{"formula": "CrAg3Te4", "sg": "P-43m", "xc": "PET-OMat-S (machine-learned potential)", "remark": "without LO-TO splitting", "highest optical phonon frequency at Γ [cm-1]": 225}
{"formula": "Al3PSb2", "sg": "Imm2, no. 44", "case": "+3% biaxial strain in the (001) plane", "xc": "PET-OMat-S (machine-learned potential)", "average lattice thermal conductivity at 300 K [W/(m·K)]": 26.01, "directionally averaged lattice thermal conductivity at 300 K without isotope scattering [W/(m·K)]": 26.55}
{"formula": "ordered RbCaAs0.5Sb0.5", "sg": "P4mm, no. 99", "xc": "PBEsol", "static dielectric constant": 12.7}
{"formula": "ordered NbAs0.125P0.875", "sg": "Cmm2, no. 35", "xc": "r2SCAN", "frequency of the lowest Γ-point optical mode (negative values denote imaginary frequencies) [cm-1]": 92.31}
{"formula": "Sb2S2Te", "sg": "R-3m", "case": "-0.75% biaxial strain in the (0001) plane", "xc": "optB86b-vdW", "atomic volume [A^3/atom]": 26.7}
{"formula": "SrSnO2", "sg": "Pmmn, no. 59", "xc": "PBEsol", "atomic volume [A^3/atom]": 20.4}
{"formula": "BaPtTeO6", "sg": "P312, no. 149", "xc": "PBEsol", "elastic modulus C13 [GPa]": 59.79, "elastic modulus C33 [GPa]": 117.7, "elastic modulus C44 [GPa]": 36.12, "VRH Poisson's ratio": 0.327, "polycrystalline P-wave velocity [km/s]": 4.788, "isotropic aggregate V_S [km/s]": 2.427}
{"formula": "ordered Hg0.2Zn0.8Se0.8Te0.2", "sg": "Imm2, no. 44", "xc": "HSE06", "theoretical smallest valence-to-conduction band gap at the same k-point [eV]": 1.183}
{"formula": "CaCdSn2O6", "sg": "Imm2, no. 44", "xc": "PBEsol", "remark": "without LO-TO splitting", "highest optical phonon frequency at Γ [cm-1]": 710}
{"formula": "Y3Ru2Au", "sg": "P4/mmm, no. 123", "case": "-1.5% uniaxial strain along [100]", "xc": "PBEsol+DMFT", "theoretical electronic band gap [eV]": 0.00}
{"formula": "ordered Mg1.5Zn0.5OS", "sg": "C2, no. 5", "xc": "r2SCAN", "lattice parameter along the a axis [Å]": 10.96, "lattice parameter b [Å]": 5.134, "unit-cell parameter c [Å]": 5.121, "volumetric mass density [g/cm^3]": 3.026, "mean NN distance [Å]": 2.079, "interaxial angle β in the conventional cell [°]": 116.8}
{"formula": "orthorhombic LaLuO3", "case": "+2% biaxial strain in the (001) plane", "xc": "PBEsol", "frequency of the lowest Γ-point optical mode (negative values denote imaginary frequencies) [cm-1]": 74.31, "mean high-frequency relative permittivity": 4.753, "orientationally averaged refractive index in the long-wavelength limit": 2.180}
{"formula": "HfTiMoCo", "sg": "P4mm, no. 99", "xc": "WC", "average DOS within approximately ±0.2 eV of the Fermi level [states/eV per atom]": 0.951, "average v_F [10⁵ m/s]": 3.005, "spin polarization ratio near the Fermi energy [%]": -8.51, "maximum local spin moment [Bohr magnetons]": 0.434}
{"formula": "Rh2B", "sg": "Pnnm, no. 58", "xc": "r2SCAN+SOC", "remark": "doubtful: it includes the strain energy of another functional's geometry", "formation energy from the elements [eV/atom]": -0.29}
{"formula": "ordered BeSe0.4Te0.6", "sg": "I-4m2, no. 119", "xc": "GFN1-xTB (tight binding)", "atomic volume [A^3/atom]": 19.7}
{"formula": "W2TiSiC4", "sg": "P3m1", "case": "+1% biaxial strain in the (0001) plane", "xc": "LDA", "average DOS within approximately ±0.2 eV of the Fermi level [states/eV per atom]": 0.485}
{"formula": "YAgSe2", "sg": "Pmm2, no. 25", "xc": "SevenNet-l3i5 (machine-learned potential)", "formation energy from the elements [eV/atom]": -1.13}
{"formula": "Mn4RhAu3", "sg": "I4/mmm, no. 139", "xc": "SevenNet-0 (machine-learned potential)", "remark": "not the ground state", "bulk modulus K [GPa]": 124}
{"formula": "LiLuS2", "sg": "R-3m, no. 166", "xc": "CAM-B3LYP", "theoretical smallest valence-to-conduction band gap at the same k-point [eV]": 7.091}
{"formula": "HfSe2", "sg": "R-3m", "case": "-1.5% biaxial strain in the (0001) plane", "xc": "HSE06+D3", "lattice parameter along the a axis [Å]": 3.681, "unit-cell parameter c [Å]": 19.59, "volumetric mass density [g/cm^3]": 7.291, "mean NN distance [Å]": 2.648, "shortest bond length from Se to its first coordination sphere [Å]": 2.648, "distance from selenium to the furthest atom in its first coordination sphere [Å]": 2.648, "measured": "unstrained HfSe2 (P-3m1): density 7.46 g/cm³"}
{"formula": "SrAg2Zn", "sg": "R3m", "xc": "r2SCAN+SOC", "average DOS within approximately ±0.2 eV of the Fermi level [states/eV per atom]": 0.414, "average v_F [10⁵ m/s]": 7.879}
{"formula": "YTaN2O", "sg": "Fmm2, no. 42", "xc": "PBEsol", "atomic volume [A^3/atom]": 12.2}
{"formula": "LiIO3", "sg": "P6_3, no. 173", "case": "+0.8% biaxial strain in the (0001) plane", "xc": "r2SCAN", "lattice parameter along the a axis [Å]": 5.520, "unit-cell parameter c [Å]": 5.131, "volumetric mass density [g/cm^3]": 4.460, "mean NN distance [Å]": 1.865, "shortest bond length from I to its first coordination sphere [Å]": 1.814, "distance from iodine to the furthest atom in its first coordination sphere [Å]": 1.814, "measured": "unstrained LiIO3 (P63): density 4.47 g/cm³ (single crystal); unstrained LiIO3 (α, P63): a = 5.481, c = 5.171 Å (single crystal)"}
{"formula": "Ca3PbGa4O10", "sg": "P1, no. 1", "xc": "MACE-MPA-0+D3(BJ) (machine-learned potential)", "Hill-averaged shear modulus G_H [GPa]": 54.53, "Young's modulus E in the Hill approximation [GPa]": 142.9, "frequency of the highest optical mode at Γ in the computed cell [cm-1]": 685.4, "mixing enthalpy with respect to Ima2 Ca2Ga2O5 and Ima2 Pb2Ga2O5 [meV per atom]": 2.088, "VRH Poisson's ratio": 0.311, "polycrystalline P-wave velocity [km/s]": 5.971}